Computed values

Compound & System & Method & Remark & Result \\
\hline
Sn in place of one Si atom 5.0 Å below the Si/Ti-terminated TiSi(210) surface & axes b < c < a & rev-vdW-DF2 & - & vertical position of Sn above the clean surface's outermost atoms -4.95 Å; off-centre displacement of the tin atom 0.13 Å; shortest Sn–Si distance 2.56 Å; shortest Sn–Ti distance 2.62 Å; Sn Bader charge -0.85 e; largest host-lattice atomic displacement u_max 0.20 Å \\
CoCl2* + SiI3* -> CoCl* + SiClI3* on Co/Si-terminated CoSi2 (110) & - & rev-vdW-DF2 & this method puts whole depositions too far uphill & reaction energy for separately adsorbed reactants and products 0.27 eV \\
Al(CH$_3$CH(CH$_2$)CH$_3$)2Cp adsorbate on the (110) face of RuAl terminated by aluminum and ruthenium & - & detailed balance with unit sticking on rev-vdW-DF2 & this method missed its lab check on binding energies; an adsorbate's ring lies on the surface, and has nearly left its metal & base-10 logarithm of the desorption rate constant in s⁻¹ at 200 °C -16.1; base-10 logarithm of the desorption rate constant in s⁻¹ at 300 °C -9.5; base-10 logarithm of the desorption rate constant in s⁻¹ at 400 °C -4.9 \\
the intermediate in the aqueous cleavage of the Sn-O bond of Sn(OH)F2-OSn(OH)3 (a cluster model of SnO2) by H2O2 (keeping its O-O bond) & 3 further explicit waters, etchant at 1 mol/L, a path on which the metal first binds the new group; at this point: with the bond whole and a new group other than water on the metal & ωB97M-V/SMD//B3LYP-D4 & - & WBI of the Sn–O bond to the leaving group 0.41; IAO partial charge of the central Sn 2.04 e; IAO partial charge of the leaving oxygen atom -0.85 e \\